Calculated properties

[PBE0-D3(BJ)//ωB97X-D3(BJ)] dissociative electron ionization of gaseous As(CF3)3 to CF3, rearranged As(CF3)2⁺ and 2e⁻ (remark: not checked against measurements): minimum energy thermochemically required for the reaction at 0 K = 11.49 eV
[r2SCAN ΔSCF on r2SCAN+rVV10 geometries] gaseous (cyclopentadienyl)tris(dimethylamido)titanium (TiCp(NMe2)3), C atom (bonded to H, 2 C and Ti; one of 5 alike), molecule in isolation: C 1s binding energy (referenced to the vacuum level, calibrated to one measured line) = 289.74 eV, C 1s core-level shift with respect to C bound to 4 H atoms in gaseous CH4 = -1.10 eV, ΔBE_initial(C 1s) vs. C bonded to 4 H in CH4(g) = 0.65 eV, final-state contribution to the C 1s core-level shift relative to C bonded to 4 H in gas-phase CH4 = -1.75 eV
[r2SCAN] amorphous GaZnO_x (Ga/Zn = 5/1), O vacancy (charge +1; the missing O was bonded to 3 Ga; nearest metals Ga at 1.7 Å, Ga at 1.8 Å, Ga at 2.3 Å, Ga at 3.4 Å and Ga at 3.4 Å) (remark: not checked against measurements; a learned potential made the glass; this form is never the stable one in HSE06): standard deviation of the complete electron paramagnetic resonance line shape from hyperfine coupling to indium, gallium and hydrogen nuclei = 84.6 mT, rms EPR linewidth ΔB_rms (whole pattern, In, Ga and H hyperfine structure, top-contributing nucleus left out) = 13.7 mT, spin participation ratio (as a fraction of a cell of about 170 atoms) = 0.037
[HSE06-D3(BJ)//r2SCAN+rVV10] amorphous Si3N4, surface groups: 4.3 NH2/nm² + 4.3 NH/nm², reaction AlH3(NMe3) → AlH3* + NMe3 (AlH3(NMe3) = trihydrido(trimethylamine)aluminium), lateral cell area: 1.16 nm² (remark: r2SCAN+rVV10 missed its lab check on barriers; its edge-sharing tetrahedra may be unusually reactive; one patch of a glass that a learned potential made; the saddle may be that of another motion; the slab has a lower form): energy barrier with respect to the adsorbed state = 0.37 eV, apparent activation energy relative to the separated reactants = -0.84 eV
[rev-vdW-DF2] Te substituting for S in free-standing monolayer GaS (remark: a lower bound, as the guest's own compounds aren't counted; not checked against measurements): zero-charge defect formation energy, gallium-rich growth conditions, solid Te as reference phase = -0.38 eV, zero-charge defect formation energy, sulfur-rich growth conditions, solid Te as reference phase = 0.90 eV
[rev-vdW-DF2] Ru(acac)2(CO)2 adsorbed on Ru(0001) precovered with 13.2 Al per nm², 1.59 nm² cell, acac: acetylacetonate (remark: this method missed its lab check on clean surfaces; the surface itself rearranges; the search may have missed a lower arrangement of the layer): energy of adsorption (negative = exothermic) = -2.49 eV, weakening of adsorption relative to the clean surface (positive if weaker) = 0.39 eV
[HSE06] N_O-F complex near the a-Al2O3/a-InGaZnO4 interface, within non-crystalline InGaZnO4, 6.5 Å from interface no. 1 (remark: one site in one model): spin-only total magnetic moment of the supercell, charge state 0 = 0.00 Bohr magnetons
[optB88-vdW//r2SCAN+rVV10] clean (110) surface of molybdenum, reaction Hf(NMe2)4 → C8H23HfN4* + H* (by C-H scission; Hf(NMe2)4 = tetrakis(dimethylamido)hafnium) at a full inhibitor layer of (dimethylamino)trimethylsilane (bound by SiMe3(NMe2) → SiC5H14N* + ½ H2; 2.0 per nm²), lateral cell area: 1.54 nm² (remark: not checked against measurements; an unconfirmed saddle; the inhibitors move aside, over an unknown barrier): apparent activation energy relative to the separated reactants = 0.36 eV, energy barrier with respect to the adsorbed state = 1.15 eV, inhibitor-induced shift in transition-state energy (inhibited minus uninhibited surface, each at its best site) = 3.14 eV
[rev-vdW-DF2//r2SCAN+rVV10] otherwise clean Si(001)-2×1 under −3.0% in-plane strain, reaction Cl* + H* → HCl(g) (recombinative desorption) at neighbouring atoms of two dimers in one row (Si-Cl and Si-H), 2.22 nm² slab cell (remark: r2SCAN+rVV10 missed its lab check on barriers; a state with two lone dangling bonds may have a lower, spin-polarized form; no saddle was found): forward activation energy = 2.19 eV
[PBE0-D3(BJ)/SMD//B3LYP-D4 with no outer waters and a literature proton hydration energy] loss of H⁺ from the neutral complex [SbCl2(OH)(H2O)] to give [SbCl2(OH)2]⁻ in water (remark: the same calculation in ωB97M-V/SMD missed its lab check; the method's mean absolute error on like measurements is 4.1 log units): ionisation constant pKa at 25 °C = 3.2
[r2SCAN] L12 Ni3Sn [Pm-3m], r2SCAN lattice parameters and atomic positions: ρλ at constant λ = 30.4 ×10⁻¹⁶ Ω m²
[r2SCAN on HSE06 geometries] zinc blende SiGe, phosphorus-on-germanium substitution complexed with a vacant silicon site (P_Ge–Va_Si), ordered alloy, charge state 0, S = 1/2, approximately Cs symmetry: spin population summed over all Ge atoms = 0.68 electrons, spin population summed over all P atoms = 0.01 electrons, spin population summed over all Si atoms = 0.31 electrons
[r2SCAN] V_N near the interfaces of SiO2 on polar-terminated Al0.25Ga0.75N, 1.3 Å into the Al0.25Ga0.75N from interface 1, the metal face, (0001), of Al0.25Ga0.75N against SiO2, total charge +1, reaction: the N vacancy + H2 → 2 H on its cations (remark: one path at one site in one model; not checked against measurements): activation energy of the forward reaction = 1.17 eV, energy of the transition state relative to the final state = 1.63 eV, reaction energy = -0.46 eV
[r2SCAN+rVV10] 5-layer stack of BN in Ab Ca Bc Cb Bc stacking, bottom-up stacking notation, uppercase anions: lattice constant a (taken from the isolated layer and kept fixed) = 2.498 Å
[DD-PBE0] H at an interstitial site in amorphous In-Ga-Zn oxide (In:Ga:Zn = 2:3:1 at. ratio), simulation cell of 174 atoms, sample ID 8, Fermi level at the conduction band bottom, energies vs. ½H2 (remark: a learned potential made the glass; the activation energy is too high, to judge by measurements; the highest saddle's energy is only estimated): formation energy of the most stable site plus percolation barrier for migration, charge +1 = 0.86 eV
[TASK] Mg on In's site near the interface of amorphous Al2O3 on amorphous In3GaZn2O8, 2.4 Å into the amorphous In3GaZn2O8 from interface 1 (remark: one site in one model; a metastable level in HSE06; the glass itself may hold the carrier; the same calculation in HSE06 missed its lab check): 0/-1 CTL referenced to the VBM of amorphous In3GaZn2O8 = 0.02 eV
[r2SCAN+rVV10] rutile TiO2 with 1 Ti replaced by Er and 1 O by F in a supercell of 8 formula units, most stable configuration found, cell and ions fully relaxed, Cm symmetry, ideal rutile axes (a ≤ b) (remark: not checked against measurements; the cell is polar, so this may be a frozen ferroelectric's response; undoped rutile TiO2 comes out much too soft; includes local shifts around the defects): ionic polarization P_ion (nominal charges) = 1.1 μC/cm²
[PBE0-D3(BJ)//ωB97X-D3(BJ)] removal of PF3 from gaseous Ru(CO)2(PF3) to leave Ru(CO)2 (remark: not checked against measurements): BDE at 0 K = 1.64 eV
[a mean-field microkinetic model on RPBE//rev-vdW-DF2 (worse than guessing on published processes)] ABC-type thermal ALD of TiAl (A = TiBr4, B = Al(CH3)3, C = H2) on the Al-terminated γ-TiAl(110) surface, doses: 10 Pa for 2 s then 100 Pa for 10 s then 100 Pa for 10 s, with 5 s purges (remark: this model missed its lab check; saturation is unsure, as dense layers rebuild the surface; no growth of TiAl, with solid TiC favoured; that may be false, as this functional puts deposition too far uphill; not yet steady): net Al deposition per ALD cycle at 100 °C = -0.055 atoms/nm², net Ti deposition per ALD cycle at 100 °C = -0.055 atoms/nm²
[r2SCAN] amorphous In-Ga-Zn oxide (In:Ga:Zn = 3:1:1), O atom (bonded to 2 In, 1 Ga and 1 Zn; 3.42 Å from the defect) at an O vacancy holding one H (charge +1; as H on metal; the missing O was bonded to 1 In and 3 Zn; nearest metals Zn at 2.0 Å, Zn at 2.1 Å, Zn at 2.4 Å, In at 2.5 Å and In at 3.0 Å) (remark: such values missed their lab check; a learned potential made the glass): electric quadrupole coupling constant C_Q of the O-17 nucleus = 2.44 MHz, quadrupole asymmetry parameter η = 0.19
[rev-vdW-DF2] SiF adsorbed on Co/Si-terminated CoSi2(110), simulation cell of 1.21 nm² in the surface plane: surface work function at 0.8 adsorbates/nm² = 5.21 eV, average net Bader charge on each adsorbate at 0.8 nm^-2 = 0.07 e, surface work function at 2.5 adsorbates/nm² = 5.59 eV, average net Bader charge on each adsorbate at 2.5 nm^-2 = 0.09 e, surface work function at 4.9 adsorbates/nm² = 6.02 eV, average net Bader charge on each adsorbate at 4.9 nm^-2 = 0.09 e
[r2SCAN+rVV10] P42/nmc-phase ZrO2 whose cation sites are 6.25% Ca and whose O sites are 3.12% vacant, the vacancies compensating the dopant, lattice-matched to the polar phase's (111) plane under +2% biaxial strain, own minimum-energy orientation, cation disorder from a single Zr30Ca2O62 SQS (remark: not checked against measurements; the tetragonal cell is distorted, and is tetragonal only on average): min(a_pc, b_pc, c_pc) = 5.143 Å, intermediate axis length of the pseudocubic unit cell = 5.159 Å, longest cell edge in the pseudocubic setting = 5.192 Å
[RPBE//r2SCAN+rVV10] hydroxylated α-cristobalite SiO2(101) (4.9 OH/nm², single silanols), etch step (*O)Si(CH3)3 + HCl(g) → *OH + SiCl(CH3)3(g) (HCl breaking the last Si-O back bond), periodic slab with a lateral area of 1.63 nm² (remark: not checked against measurements): pre-reaction adsorption energy (negative = favorable) = 0.30 eV, E_rxn (non-interacting products minus non-interacting reactants) = -0.16 eV, reaction energy ΔE_r (free reactants to adsorbed products, desorption excluded) = -0.06 eV, E_des of the gaseous product = -0.10 eV
[r2SCAN] amorphous In-Ga-Zn-O (In:Ga:Zn = 2:2:1), Zn atom (bonded to 4 O; 3.75 Å from the defect) at interstitial H (charge -1; as H on metal; nearest metals Ga at 1.7 Å, Zn at 1.7 Å, In at 3.0 Å, Ga at 3.0 Å and In at 3.2 Å) (remark: not checked against measurements; a learned potential made the glass; usually not the lowest form at this charge; includes a lasting rearrangement of the glass; without the cell's charged background, about 0.2 eV higher per unit of positive charge; with the core hole its sign may differ): Zn 1s XPS binding energy shift (initial-state approximation) referenced to the mean of all Zn sites in the defect-free film = -0.11 eV, initial-state chemical shift of the Zn 1s XPS binding energy from the same atom's defect-free value = 0.25 eV